Calculated properties

We ran HSE06 hybrid DFT on CoNi5Cu4 [P4/mmm] and found that its total magnetic moment per atom is 0.53 μ_B/atom. When HNiOCl [P63mc] is calculated with DFT-LDA, the total magnetic moment per atom is 0.50 μ_B/atom. When the Mn₄AlSnC₂ (112̄0) surface [P6̄m2, no. 187] (thickness t = 7.3 Å) is calculated with HSE06 hybrid DFT (remark: not the ground state), the total magnetic moment per atom is 1.44 μ_B/atom. We ran DFT (PBEsol) on the (001) surface of ScMnGe [I4/mmm] (13.4 Å film) and found that its total magnetic moment per atom is 0.49 μ_B/atom. We ran PBEsol+SOC on the LiUN₂ (001) surface [I4₁/amd, no. 141] (thickness t = 11.0 Å) (remark: doubtful) and found that its total magnetic moment per atom is 0.14 μ_B/atom. We ran DFT (PBEsol) on the CoCu₂ (110) surface [P2/m, no. 10] (thickness t = 8.5 Å) and found that its total magnetic moment per atom is 0.54 μ_B/atom. We ran r²SCAN+rVV10 on FePtNi₂ [I4̄m2, no. 119] and found that its total magnetic moment per atom is 1.24 μ_B/atom. We ran HSE06 hybrid DFT on the BaMn₂Ge₂ (100) surface [I4/mmm, no. 139] (thickness t = 6.0 Å) and found that its total magnetic moment per atom is 1.25 μ_B/atom. When the Ta₂RuFe₃ (101̄0) surface [P6₃/mmc, no. 194] (thickness t = 12.4 Å) is calculated with HSE06 hybrid DFT, the total magnetic moment per atom is 1.45 μ_B/atom. When an ultrathin sheet of HfVS₂TeSe is calculated with r²SCAN+rVV10, the total magnetic moment per atom is 0.20 μ_B/atom. When the Co₄NiCu₂ (112̄0) surface [R3̄m, no. 166] (thickness t = 3.7 Å) is calculated with r2SCAN meta-GGA, the total magnetic moment per atom is 1.21 μ_B/atom. We ran DFT (PBEsol) on FeCoPt₆ [Fm3̄m, no. 225] and found that its total magnetic moment per atom is 0.87 μ_B/atom. We ran DFT (PBEsol) on the (10-10) surface of Sr2Ni3 [P-3m1] (3.5 Å film) and found that its total magnetic moment per atom is 0.25 μ_B/atom. We ran v2-sregTM on IrNi₅ [Amm2, no. 38] and found that its total magnetic moment per atom is 0.67 μ_B/atom. When the RbLiRuF₆ (112̄0) surface [P312, no. 149] (thickness t = 5.3 Å) is calculated with r2SCAN meta-GGA (remark: doubtful: the run may have ended in a false, metastable or unconverged electronic or spin state), the total magnetic moment per atom is 0.22 μ_B/atom. We ran HISS on the AgCuF₃ (100) surface [Pnma, no. 62] (thickness t = 11.1 Å) (remark: doubtful) and found that its total magnetic moment per atom is 0.20 μ_B/atom.